Relaxed structures from a DFT study of randomly placed Cl atoms on Cu sites in Cu (Fm-3m); 5.8 per 100 lattice sites

They can include metastable forms, forms that only their symmetry keeps from distorting, and reference structures, such as a clean host or a free molecule. Many lattices were held, and may come from another functional. Learned potentials proposed many of the starting structures, and made any amorphous part.

A periodic cell (12 Cl and 196 Cu atoms), relaxed in PBEsol with the lattice free:
208
Lattice="3.6288 -9.0202 9.005 3.6064 -7.2339 -10.8147 12.6497 5.4107 0.0189" pbc="T T T"
Cu 7.205 -5.482 -9.076
Cu 9.167 -3.71 -9.146
Cu 5.362 -7.214 -9.029
Cu 10.924 -5.444 -9.042
Cu 12.671 -3.688 -8.966
Cu 16.247 -3.632 -9.01
Cu 14.515 -1.84 -8.931
Cu 8.957 -8.97 -7.3
Cu 7.122 -7.256 -7.296
Cu 10.922 -7.234 -7.252
Cu 9.185 -5.458 -7.346
Cu 5.371 -9.044 -7.238
Cu 3.577 -7.253 -7.21
Cu 12.697 -5.462 -7.196
Cu 5.332 -5.447 -7.239
Cu 16.262 -5.448 -7.227
Cu 10.937 -3.66 -7.198
Cu 14.458 -3.668 -7.217
Cu 12.695 -1.849 -7.174
Cu 14.464 -0.016 -7.155
Cl 7.532 -3.854 -6.914
Cu 5.387 -10.923 -5.485
Cu 7.239 -9.138 -5.544
Cu 5.323 -7.207 -5.474
Cu 8.996 -10.858 -5.359
Cu 10.841 -8.942 -5.354
Cu 12.664 -7.234 -5.396
Cu 16.268 -7.218 -5.432
Cl 8.835 -6.968 -5.386
Cu 14.466 -5.454 -5.405
Cu 3.626 -5.419 -5.423
Cu 10.936 -5.385 -5.399
Cu 16.213 -3.672 -5.439
Cu 12.695 -3.64 -5.382
Cu 14.487 -1.888 -5.416
Cu 12.685 -0.022 -5.356
Cu 7.007 -5.442 -5.298
Cu 5.314 -3.568 -5.346
Cu 9.164 -3.608 -5.278
Cu 10.954 -1.853 -5.317
Cu 7.182 -1.76 -5.305
Cl 5.676 -8.951 -3.753
Cu 14.477 -10.847 -3.659
Cu 16.259 -8.987 -3.662
Cu 9.025 -12.68 -3.617
Cu 7.233 -10.916 -3.634
Cu 10.823 -10.852 -3.586
Cu 9.052 -9.068 -3.581
Cu 12.65 -8.991 -3.575
Cu 3.608 -7.273 -3.585
Cu 10.87 -7.185 -3.583
Cu 14.466 -7.237 -3.603
Cu 18.06 -7.241 -3.634
Cu 16.238 -5.472 -3.599
Cu 5.369 -5.402 -3.554
Cu 12.679 -5.433 -3.591
Cu 7.221 -3.65 -3.608
Cu 14.486 -3.661 -3.607
Cu 10.878 -3.646 -3.559
Cu 3.627 -3.522 -3.558
Cu 9.102 -1.812 -3.606
Cu 5.349 -1.743 -3.63
Cu 7.246 0.045 -3.604
Cu 10.854 -0.018 -3.597
Cu 12.6 1.892 -3.587
Cu 9.051 -5.37 -3.483
Cu 12.661 -1.898 -3.546
Cu 7.226 -7.142 -3.444
Cl 14.366 0.105 -3.446
Cu 10.862 -12.719 -1.866
Cu 14.494 -12.687 -1.861
Cu 8.938 -10.853 -1.886
Cu 12.724 -10.865 -1.874
Cu 10.839 -8.973 -1.872
Cu 14.457 -9.047 -1.878
Cu 9.001 -14.459 -1.823
Cu 7.193 -12.643 -1.843
Cu 5.418 -10.875 -1.776
Cl 16.539 -10.849 -1.807
Cu 19.874 -10.828 -1.8
Cu 18.108 -8.961 -1.798
Cu 9.051 -7.221 -1.764
Cu 12.631 -7.174 -1.838
Cu 16.306 -7.224 -1.825
Cu 3.716 -5.454 -1.789
Cu 10.862 -5.428 -1.776
Cu 14.475 -5.412 -1.817
Cu 12.664 -3.656 -1.772
Cu 5.352 -3.633 -1.763
Cu 9.109 -3.638 -1.753
Cu 1.782 -3.417 -1.793
Cu 14.467 -1.985 -1.768
Cl 7.157 -1.937 -1.831
Cu 10.867 -1.834 -1.773
Cu 3.593 -1.739 -1.79
Cu 9.117 0.022 -1.79
Cu 12.523 -0.014 -1.777
Cu 5.378 0.054 -1.794
Cu 10.862 1.824 -1.802
Cu 12.63 3.653 -1.792
Cu 7.28 -9.033 -1.723
Cu 5.406 -7.207 -1.711
Cu 7.228 -5.4 -1.739
Cu 16.25 -3.668 -1.738
Cu 12.609 -8.987 -0.197
Cl 14.55 0.005 -0.226
Cl 10.451 -11.056 -0.108
Cu 7.184 -14.46 -0.012
Cu 8.878 -12.756 -0.034
Cu 14.518 -10.887 -0.019
Cu 7.188 -10.84 0.006
Cu 5.446 -9.043 0.012
Cu 9.027 -8.973 0.029
Cu 3.659 -7.311 0.039
Cu 7.23 -7.234 0.006
Cu 10.845 -7.206 0.009
Cu 18.079 -7.232 0.034
Cu 5.446 -5.418 0.037
Cu 9.04 -5.413 0.021
Cu 12.612 -5.38 0.021
Cu 16.325 -5.397 0.04
Cu 10.847 -3.638 0.018
Cu 3.619 -3.526 -0.005
Cu 12.617 -1.882 0.033
Cu 1.768 -1.755 0.016
Cu 9.113 -1.808 0.05
Cu 3.577 0.005 -0.006
Cu 7.268 0.035 0.006
Cu 10.859 -0.015 0.023
Cu 5.433 1.747 -0.007
Cu 9.067 1.788 -0.014
Cu 12.607 1.84 0.015
Cu 10.876 3.554 0.003
Cu 16.345 -9.028 0.072
Cu 14.457 -3.661 0.06
Cu 7.246 -3.631 0.065
Cu 5.377 -1.751 0.054
Cl 14.386 -7.26 0.239
Cl 12.691 -10.362 1.664
Cu 5.327 -3.615 1.697
Cu 7.208 -12.622 1.814
Cu 5.434 -10.801 1.813
Cu 7.217 -9.01 1.803
Cu 5.423 -7.231 1.799
Cu 9.034 -7.224 1.798
Cu 7.261 -5.484 1.775
Cu 3.634 -5.443 1.825
Cu 10.84 -5.414 1.821
Cu 1.78 -3.586 1.812
Cu 9.084 -3.61 1.784
Cu 12.655 -3.635 1.828
Cu 16.273 -3.621 1.833
Cu 3.556 -1.791 1.782
Cu 10.875 -1.82 1.828
Cu 7.275 -1.74 1.752
Cu 5.436 0.007 1.773
Cu 9.086 0.004 1.778
Cu 12.621 -0.018 1.832
Cu 10.856 1.788 1.804
Cu 8.944 -10.785 1.865
Cu 14.635 -9.045 1.935
Cu 10.788 -8.912 1.86
Cu 12.605 -7.152 1.903
Cu 16.381 -7.197 1.918
Cu 14.485 -5.362 1.897
Cu 14.446 -1.87 1.852
Cl 6.847 -3.577 3.472
Cu 5.473 -12.56 3.602
Cu 7.208 -10.779 3.614
Cu 5.425 -8.996 3.594
Cu 9.037 -9.008 3.611
Cu 3.598 -7.234 3.588
Cu 7.233 -7.24 3.601
Cu 10.875 -7.211 3.647
Cu 5.381 -5.514 3.613
Cu 9.087 -5.529 3.557
Cu 12.664 -5.398 3.64
Cu 16.283 -5.384 3.634
Cu 3.562 -3.642 3.55
Cu 10.882 -3.606 3.582
Cu 14.462 -3.607 3.643
Cu 12.657 -1.811 3.613
Cu 9.104 -1.72 3.577
Cu 10.868 0.002 3.614
Cu 14.449 -0.037 3.575
Cu 12.69 -8.996 3.694
Cu 14.49 -7.204 3.654
Cl 8.997 -3.83 5.306
Cu 5.418 -10.749 5.388
Cu 7.217 -8.987 5.41
Cu 9.053 -7.26 5.411
Cu 5.393 -7.238 5.403
Cu 12.697 -7.234 5.414
Cu 10.92 -5.476 5.432
Cu 3.608 -5.43 5.374
Cu 14.465 -5.385 5.412
Cu 12.661 -3.596 5.398
Cu 16.265 -3.581 5.398
Cu 10.895 -1.754 5.407
Cu 14.454 -1.795 5.402
Cu 7.19 -5.558 5.46
Cu 14.517 -3.588 7.143
Cu 5.398 -8.996 7.202
Cu 3.604 -7.211 7.195
Cu 7.208 -7.247 7.224
Cu 10.887 -7.241 7.208
Cu 12.68 -5.459 7.152
Cu 9.061 -5.499 7.263

A periodic cell (12 Cl and 196 Cu atoms), relaxed in PBEsol with the lattice free:
208
Lattice="3.5603 -7.2123 -10.8764 -10.8984 3.5549 -7.2888 7.2535 10.791 -3.563" pbc="T T T"
Cu -1.673 3.575 -19.954
Cu 0.038 5.379 -19.86
Cu -1.788 1.7 -18.176
Cu -7.262 -3.58 -18.109
Cu 0.031 3.573 -18.111
Cu 1.804 5.362 -18.061
Cu -1.728 5.461 -18.094
Cu 0.05 7.124 -18.107
Cu -5.415 -1.827 -18.016
Cu -3.565 -0.023 -18.034
Cl -2.312 3.552 -16.794
Cu -5.446 -3.615 -16.308
Cu -7.26 -1.839 -16.275
Cu -3.602 -1.824 -16.275
Cu -1.811 -0.042 -16.278
Cu -0.053 1.777 -16.286
Cu 3.431 1.759 -16.335
Cu 1.729 3.571 -16.268
Cu 5.292 3.592 -16.325
Cu 3.58 5.337 -16.25
Cu -1.867 7.124 -16.253
Cl -0.026 8.828 -16.342
Cu -5.451 -0.092 -16.161
Cu -3.688 5.445 -16.192
Cu 0.013 5.374 -16.245
Cu 1.875 7.105 -16.235
Cu -3.596 1.664 -16.091
Cu 3.24 -0.08 -14.661
Cu 1.588 -1.894 -14.591
Cu -3.646 -3.656 -14.501
Cu -5.371 -1.864 -14.501
Cu -1.864 -1.843 -14.487
Cu -0.092 -0.055 -14.509
Cu -7.301 -0.022 -14.489
Cu -5.468 1.77 -14.465
Cu 1.671 1.791 -14.491
Cu 3.465 3.609 -14.469
Cu -5.467 5.426 -14.465
Cu -3.607 7.201 -14.484
Cu -1.849 8.98 -14.451
Cu -3.615 -0.074 -14.414
Cu -1.788 1.741 -14.401
Cu -3.622 3.584 -14.401
Cu -0.046 3.573 -14.444
Cu -1.808 5.387 -14.436
Cu 1.752 5.355 -14.433
Cu 5.369 5.353 -14.395
Cu -0.015 7.107 -14.402
Cu 3.569 7.125 -14.409
Cu 1.828 8.942 -14.414
Cu 7.323 3.666 -14.322
Cl -0.03 -3.832 -14.229
Cl 5.396 2.103 -14.12
Cu 5.337 -0.149 -13.591
Cu 3.402 -1.851 -12.989
Cu 1.616 -0.04 -12.751
Cu -3.628 -1.863 -12.66
Cu -5.403 -0.012 -12.691
Cu -7.255 1.741 -12.715
Cu -3.613 1.77 -12.702
Cu -5.473 3.589 -12.713
Cu -1.827 3.568 -12.666
Cu -3.603 5.365 -12.696
Cu -5.301 7.165 -12.717
Cu -1.809 7.171 -12.669
Cu -3.567 8.954 -12.688
Cu -0.032 8.959 -12.672
Cu -1.831 10.74 -12.683
Cu -0.09 -5.57 -12.589
Cu -1.926 -3.665 -12.608
Cu 1.767 -3.63 -12.553
Cu -0.097 -1.807 -12.601
Cu -1.839 -0.068 -12.64
Cu -0.058 1.77 -12.634
Cu 3.41 1.768 -12.646
Cu 7.464 1.875 -12.587
Cu 1.738 3.567 -12.623
Cu 9.121 3.647 -12.571
Cu -0.04 5.342 -12.642
Cu 3.546 5.346 -12.614
Cu 7.196 5.397 -12.555
Cu 1.758 7.148 -12.636
Cu 5.369 7.127 -12.608
Cu 3.583 8.915 -12.641
Cu 5.401 3.674 -12.455
Cl 5.241 -3.109 -12.145
Cl 6.343 0.07 -11.538
Cl 3.433 -0.338 -11.067
Cu -5.428 1.787 -10.979
Cu -7.274 -0.026 -10.933
Cu -3.665 -0.044 -10.898
Cu -9.117 1.718 -10.906
Cu -1.876 1.754 -10.88
Cu -3.644 3.565 -10.911
Cu -7.208 3.701 -10.906
Cu -5.39 5.384 -10.914
Cu -1.846 5.355 -10.88
Cu 1.724 5.358 -10.854
Cu -3.574 7.148 -10.884
Cu -0.059 7.152 -10.871
Cu 1.735 8.95 -10.868
Cu -1.81 8.963 -10.865
Cu -3.508 10.789 -10.854
Cu 1.778 -5.403 -10.79
Cu -0.075 -3.669 -10.81
Cu -1.871 -1.872 -10.84
Cu 1.656 -1.898 -10.812
Cu -0.089 -0.037 -10.832
Cu 1.694 1.797 -10.815
Cu -0.083 3.56 -10.846
Cu 3.533 3.56 -10.814
Cu 7.271 3.621 -10.765
Cu 5.378 5.392 -10.789
Cu 9.001 5.41 -10.811
Cu 3.539 7.146 -10.849
Cu 7.197 7.17 -10.807
Cu -5.211 8.958 -10.836
Cu -0.035 10.714 -10.805
Cu -1.825 12.617 -10.795
Cu 3.51 -3.611 -10.641
Cu 5.388 1.949 -10.636
Cu 5.476 -1.759 -10.321
Cu -7.066 8.972 -9.206
Cu -5.441 -0.091 -9.128
Cu -1.918 -0.064 -9.1
Cu -3.677 1.749 -9.121
Cu -0.101 1.741 -9.077
Cu -1.894 3.547 -9.096
Cu -5.384 3.629 -9.122
Cu 1.726 3.572 -9.071
Cu -3.631 5.373 -9.099
Cu -0.101 5.355 -9.087
Cu 3.535 5.356 -9.09
Cu 5.362 7.146 -9.057
Cu -5.369 7.174 -9.063
Cu -1.837 7.159 -9.069
Cu 1.699 7.155 -9.094
Cu -0.064 8.945 -9.052
Cu 3.522 8.945 -9.085
Cu 1.751 -3.625 -8.989
Cu -0.083 -1.855 -9.044
Cu 1.706 -0.046 -8.997
Cl -7.117 1.807 -8.978
Cu 3.558 1.795 -8.989
Cu -9.045 3.677 -9.023
Cu 5.405 3.654 -8.976
Cu -7.162 5.411 -9.045
Cu 7.242 5.418 -9.001
Cu -3.537 8.974 -9.032
Cu 1.758 10.728 -9.036
Cu -1.778 10.79 -9.037
Cu 0.004 12.571 -9.014
Cu 3.545 -1.797 -8.843
Cu 5.415 0.08 -8.769
Cu 3.508 7.132 -7.425
Cu -1.905 -1.869 -7.3
Cu -3.715 -0.084 -7.33
Cu -0.142 -0.071 -7.33
Cu -1.935 1.72 -7.336
Cu 1.729 1.766 -7.348
Cu -3.698 3.549 -7.315
Cu -0.111 3.541 -7.347
Cu 3.554 3.569 -7.311
Cu -1.898 5.347 -7.307
Cu -5.418 5.379 -7.268
Cu 1.643 5.361 -7.343
Cu 5.499 5.436 -7.257
Cu -3.629 7.171 -7.289
Cu 1.67 8.937 -7.266
Cu 5.366 8.883 -7.266
Cu 1.731 -1.818 -7.228
Cu 3.559 0.044 -7.171
Cu -5.426 1.748 -7.235
Cu -7.243 3.659 -7.221
Cu -0.093 7.153 -7.25
Cu 7.268 7.224 -7.227
Cu -1.845 8.974 -7.241
Cu -0.04 10.747 -7.216
Cu 3.546 10.724 -7.24
Cu 1.743 12.5 -7.233
Cl 3.662 5.383 -5.66
Cu -3.699 1.692 -5.552
Cu -0.189 1.739 -5.618
Cu -1.927 3.529 -5.605
Cu 1.656 3.476 -5.631
Cu -0.14 -1.874 -5.521
Cu -1.94 -0.106 -5.527
Cu -5.47 3.558 -5.487
Cu -0.15 5.316 -5.513
Cu -3.679 5.365 -5.525
Cu -1.949 7.151 -5.52
Cl 3.503 8.516 -5.503
Cu 1.749 -3.531 -5.438
Cu 3.695 1.926 -5.448
Cu 1.555 7.055 -5.367
Cu 5.715 7.227 -5.371
Cu 7.341 9.06 -5.329
Cu 5.379 10.715 -5.339
Cl 1.652 0.184 -5.002
Cu -0.182 3.547 -3.878
Cu -1.927 1.625 -3.773
Cu 1.774 5.006 -3.771
Cu -0.233 -0.214 -3.644
Cu 2.064 2.215 -3.574
Cu 3.9 3.671 -3.637
Cu 4.018 7.179 -3.593
Cu 5.647 9.07 -3.49
Cl 0.109 1.813 -2.333

A periodic cell (12 Cl and 196 Cu atoms), relaxed in PBEsol with the lattice free:
208
Lattice="0.0264 7.2479 10.8514 -0.0081 -10.8011 7.1869 14.4753 0.0237 0.0193" pbc="T T T"
Cu 3.654 -1.768 1.797
Cu 7.217 -1.774 1.81
Cl 10.677 -1.677 1.824
Cu 14.47 -1.74 1.819
Cu 1.825 0.041 1.786
Cu 5.432 -0.022 1.817
Cu 8.973 0.083 1.815
Cu 12.735 0.063 1.804
Cu 14.371 -3.599 3.501
Cu 3.69 -3.531 3.541
Cu 1.868 -1.716 3.518
Cu 9.038 -5.375 3.603
Cu 7.256 -3.559 3.585
Cu 10.847 -3.584 3.642
Cu 5.465 -1.775 3.612
Cu 12.69 -1.745 3.647
Cu 3.68 -0.017 3.643
Cu 7.247 0.002 3.646
Cu 0.009 0.055 3.577
Cu 1.889 1.734 3.64
Cu 12.597 1.768 3.614
Cu 8.987 -1.772 3.694
Cu 10.84 0.069 3.682
Cu 5.458 1.782 3.673
Cu 9.041 1.784 3.674
Cu 1.772 -3.679 5.043
Cu 3.674 -5.41 5.14
Cu 1.733 -7.337 5.185
Cu 5.405 -7.22 5.189
Cu 14.309 -5.41 5.247
Cu 9.058 -7.195 5.341
Cu 12.621 -7.229 5.345
Cu 10.824 -5.412 5.37
Cu 7.252 -5.33 5.363
Cu 5.486 -3.558 5.353
Cu 9.062 -3.573 5.392
Cu 12.58 -3.605 5.369
Cu 7.239 -1.777 5.441
Cu 10.873 -1.759 5.42
Cu 3.699 -1.742 5.402
Cu 5.47 0.012 5.424
Cu 9.052 0.018 5.446
Cu 12.642 0.07 5.411
Cu 0.023 1.765 5.439
Cu 10.835 1.851 5.448
Cu 1.912 0.089 5.459
Cu 3.677 1.812 5.466
Cu 7.262 1.817 5.455
Cu 1.884 3.599 5.452
Cu 5.466 3.603 5.483
Cu 9.054 3.631 5.456
Cu 12.614 3.623 5.517
Cl 0.422 -1.839 5.622
Cu 1.671 -5.473 6.668
Cu 9.071 -9.085 7.129
Cu 1.799 -9.041 7.127
Cl 6.717 -7.299 7.132
Cu 14.432 -7.275 7.07
Cu 10.862 -7.222 7.11
Cu 12.594 -5.426 7.148
Cu 9.085 -5.282 7.133
Cl 3.064 -3.476 7.087
Cu -0.008 -10.786 7.184
Cu 5.351 -9.168 7.166
Cu 12.647 -9.007 7.168
Cu 5.505 -5.143 7.224
Cu 10.884 -3.579 7.21
Cu 14.267 -3.605 7.206
Cu 7.283 -3.533 7.23
Cu 9.099 -1.836 7.171
Cu 7.191 0.033 7.173
Cu 10.905 0.047 7.186
Cu 3.763 0.055 7.223
Cu 1.842 1.863 7.209
Cu 9.068 1.883 7.218
Cu 12.661 1.858 7.248
Cu 0.026 3.565 7.179
Cl 3.626 -6.601 7.33
Cu 5.481 -1.778 7.266
Cu 12.6 -1.751 7.267
Cu 14.386 0.123 7.27
Cu 5.48 1.848 7.264
Cu 3.668 3.612 7.262
Cu 7.269 3.634 7.262
Cu 10.855 3.65 7.254
Cu 1.838 -1.497 7.542
Cl 0.709 -5.4 8.752
Cu 0.025 -9.008 8.92
Cu 12.575 -7.231 8.913
Cl 9.024 -6.976 8.88
Cl 8.782 -0.049 8.913
Cl 0.114 5.417 8.903
Cu 3.674 -9.085 9.039
Cu 10.844 -9.028 8.989
Cu 1.938 -7.404 9.044
Cu 10.914 -5.359 9.02
Cu 9.075 -3.569 9.041
Cu 12.624 -3.6 9.049
Cu 10.879 -1.843 9.024
Cu 12.685 0.053 9.031
Cu 10.888 1.925 8.986
Cu 9.063 3.663 9.041
Cu 3.658 5.429 9.034
Cu 7.239 5.443 9.03
Cu 10.875 5.454 9.041
Cu 7.182 -9.084 9.067
Cu 7.21 -5.263 9.107
Cu 5.5 -3.535 9.133
Cu 7.217 -1.837 9.092
Cu 14.354 -1.822 9.093
Cu 5.461 0.052 9.089
Cu 3.729 1.896 9.072
Cu 7.211 1.917 9.081
Cu 14.446 1.921 9.082
Cu 1.894 3.603 9.069
Cu 5.457 3.671 9.069
Cu 12.652 3.656 9.056
Cu 5.469 -7.218 9.211
Cu 1.857 -3.406 9.239
Cu 3.778 -1.747 9.184
Cu 3.805 -5.33 9.279
Cl 1.866 0.244 9.298
Cl 14.145 -7.131 10.821
Cl 10.902 0.248 10.813
Cu 10.878 3.657 10.809
Cu 5.453 5.468 10.844
Cu 9.012 5.455 10.787
Cu 12.697 5.474 10.85
Cu 3.629 7.232 10.823
Cu 7.269 7.225 10.834
Cu 3.651 -7.246 10.884
Cu 7.248 -7.197 10.917
Cu 10.844 -7.187 10.857
Cu 1.948 -5.364 10.926
Cu 5.521 -5.376 10.938
Cu 9.051 -5.325 10.908
Cu 12.569 -5.312 10.871
Cu 7.277 -3.566 10.917
Cu 10.845 -3.573 10.854
Cu 3.709 -3.541 10.926
Cu 14.463 -3.539 10.911
Cu 9.038 -1.858 10.931
Cu 12.66 -1.826 10.881
Cu 5.504 -1.739 10.927
Cu 14.412 0.034 10.904
Cu 7.236 0.066 10.94
Cu 5.466 1.869 10.884
Cu 12.747 1.946 10.878
Cu 9.002 1.98 10.899
Cu 0.044 3.648 10.92
Cu 3.66 3.674 10.883
Cu 7.249 3.7 10.854
Cu 1.892 5.453 10.917
Cu 1.832 -1.773 10.954
Cu 3.726 0.072 10.982
Cu 1.844 1.955 10.988
Cu 0.015 -5.369 12.637
Cu 3.691 -5.404 12.64
Cu 1.82 -3.596 12.63
Cu 14.457 -1.749 12.648
Cu 5.477 3.683 12.636
Cu 12.687 3.677 12.638
Cu 7.271 -5.385 12.677
Cu 10.822 -5.382 12.653
Cu 5.485 -3.572 12.684
Cu 9.068 -3.582 12.699
Cu 12.654 -3.581 12.651
Cu 3.664 -1.782 12.652
Cu 7.279 -1.758 12.68
Cu 10.848 -1.819 12.699
Cu 1.818 0.018 12.665
Cu 12.657 0.024 12.669
Cu 5.486 0.055 12.696
Cu 9.046 0.054 12.693
Cu 14.469 1.819 12.664
Cu 3.669 1.877 12.684
Cu 7.266 1.874 12.655
Cu 10.838 1.937 12.696
Cu 1.835 3.679 12.717
Cu 9.018 3.658 12.676
Cu 1.901 -5.397 14.347
Cu 5.453 -5.385 14.43
Cu 12.619 -5.367 14.385
Cu 3.647 -3.602 14.394
Cu 7.262 -3.586 14.437
Cu 14.469 -3.523 14.382
Cu 1.819 -1.83 14.363
Cu 5.463 -1.794 14.417
Cu 9.066 -1.767 14.445
Cu 12.648 -1.778 14.428
Cu 3.638 -0.01 14.369
Cu 10.863 0.036 14.429
Cu 14.42 0.016 14.393
Cu 7.296 0.061 14.434
Cu 1.79 1.769 14.368
Cu 12.609 1.849 14.391
Cu 5.514 1.891 14.404
Cu 9.053 -5.372 14.452
Cu 10.862 -3.589 14.45
Cu 5.441 -3.581 16.199
Cu 9.057 -3.58 16.213
Cu 1.89 -3.536 16.201
Cu 12.628 -3.513 16.223
Cu 3.642 -1.793 16.162
Cu 7.277 -1.818 16.172
Cu 10.842 -1.754 16.212
Cu 14.473 -1.789 16.187
Cu 10.894 -3.52 17.985
